| Compound | Symmetry | System | Theory | Remark | Franck–Condon relaxation energy in charge state +2 after a vertical transition from charge state +1 [eV] | Huang–Rhys factor for lattice relaxation after the charge-state change +1 → +2, evaluated in charge state +2 | Effective harmonic phonon energy of the q = +2 potential energy curve in the +2/+1 configuration coordinate diagram [meV] | Franck–Condon relaxation energy in charge state +1 after a vertical transition from charge state +2 [eV] | Huang–Rhys factor for lattice relaxation after the charge-state change +2 → +1, evaluated in charge state +1 | Effective harmonic phonon energy of the q = +1 potential energy curve in the +2/+1 configuration coordinate diagram [meV] |
|---|---|---|---|---|---|---|---|---|---|---|
| InGaZnO4 | P2/m | Sn on Ga's site next to a vacancy of In, with its cations ordered, on the In site with 6 O neighbours at a mean 2.19 Å, net spin 2 μB at charge +2 and 1 μB at charge +1 | DD-r2SCAN | the same atoms are lower as another defect; such values missed their lab check | 1.17 | 37 | 28 | 1.28 | 35 | 32 |